First-principles data

fluorine-on-oxygen substitutional defect in amorphous indium-gallium-zinc oxide (In:Ga:Zn molar ratio of 2:1:2), at an O site originally bonded to Zn at 2.01 Å, In at 2.08 Å, In at 2.19 Å, In at 2.24 Å
functional: HSE06 (relaxed in HSE06)
remark: a learned potential made the glass; not checked against measurements; one site in one model
Fermi level, counted upwards from the conduction band minimum, at which the ion takes two electrons and parts into a neutral O vacancy and a distant ion (charge +1): 0.52 eV

Cl on O's site in amorphous InGaZnO4 of low density (5.24 g/cm³), at an O site originally bonded to Zn at 1.99 Å, Zn at 2.00 Å, In at 2.05 Å, In at 2.16 Å
functional: HSE06 (relaxed in HSE06)
remark: a learned potential made the glass; not checked against measurements; one site in one model; includes a lasting rearrangement of the glass
Fermi level, counted upwards from the conduction band minimum, at which the ion takes two electrons and parts into a neutral O vacancy and a distant ion (charge +1): 0.21 eV